Within DFT-r2SCAN, YZnPO (space group No. 166) is found to have an isochoric specific heat at 298 K of 0.432 J/(g K).

Within DFT-PBEsol, MnCo₂Al₃ (space group No. 123) is found to have a plasma energy (carriers by spin, each) of 2.4 eV, a states at Fermi level (carriers by spin, each) of 0.22 per eV per atom, an electron phonon coupling lambda (carriers by spin, each) of 0.20 and a transport electron phonon coupling (carriers by spin, each) of 0.21.

potassium rhodizonate (KC₃O₃) was studied in DFT-r2SCAN, where its strongest infrared line equals 1495 cm-1, its strongest infrared line's intensity equals 2803 km/mol, its total infrared intensity equals 5368 km/mol and its highest polar longitudinal frequency equals 1636 cm-1.

Within r²SCAN+rVV10, CuZnMnSnSe4 (space group I-4) is found to have a mean phonon frequency (Cu) of 119 cm-1, a mean phonon frequency (Zn) of 137 cm-1, a mean phonon frequency (Mn) of 160 cm-1, a mean phonon frequency (Sn) of 110 cm-1 and a mean phonon frequency (Se) of 137 cm-1.

Electrons in C12H8FeN10 (space group C2/m) was studied in HSE06 with spin–orbit coupling (remark: The electrons are so heavy that they may hop rather than move in bands, which the calculation assumes), where its Seebeck coefficient at 600 K (doping 1e+18 per cm³) equals -746 μV/K, its Seebeck coefficient at 600 K (doping 1e+19 per cm³) equals -548 μV/K, its Seebeck coefficient at 600 K (doping 1e+20 per cm³) equals -349 μV/K and its Seebeck coefficient at 600 K (doping 1e+21 per cm³) equals -146 μV/K.

YWO₄ (space group No. 5) was studied in r²SCAN+U, where its energy above hull equals 46 meV/atom and its density equals 7.63 g/cm³.

CsInP₂O₇ (cesium indium pyrophosphate) (space group No. 14) was studied in DFT-r2SCAN, where its electronic permittivity equals 2.62, its ionic permittivity equals 3.92, its refractive index equals 1.62, its birefringence equals 0.005, its reflectance below the gap equals 0.056 and its electronic polarisability equals 14.2 Å³ per formula unit.

Within DFT-HSE06, MgSn₂F₆ (space group No. 14) is found to have an electronic permittivity of 2.38, a refractive index of 1.54, a birefringence of 0.035, a reflectance below the gap of 0.046 and an electronic polarisability of 12.6 Å³ per formula unit.

Within DFT-r2SCAN, YAgSnS4 (space group Imma) (remark: has imaginary modes) is found to have a most imaginary phonon frequency of -9 cm-1 and a highest phonon frequency of 336 cm-1.

Within DFT-r2SCAN, CuMgO₂ (space group No. 141) is found to have a rms displacement along one axis at 0 K (Cu) of 0.039 Å, a rms displacement along one axis at 0 K (Mg) of 0.049 Å and a rms displacement along one axis at 0 K (O) of 0.053 Å.

Ca6SeS5 (space group C2/m) was studied in DFT-r2SCAN, where its rms displacement along one axis at 0 K (Ca) equals 0.051 Å, its rms displacement along one axis at 0 K (Se) equals 0.042 Å and its rms displacement along one axis at 0 K (S) equals 0.052 Å.

Within HSE06 with spin–orbit coupling, electron carriers in Zn₂Te₃O₈ (space group No. 15) is found to have a highest power factor over relaxation time (300 K) of 19 ×10¹⁰ W/(m K² s), a highest power factor over relaxation time (600 K) of 26 ×10¹⁰ W/(m K² s) and a highest power factor over relaxation time (900 K) of 29 ×10¹⁰ W/(m K² s).